First-principles data

## ScVRu [No. 63]
r2SCAN results
maximum local spin magnetic moment μ_spin within a sphere: 0.93 Bohr magnetons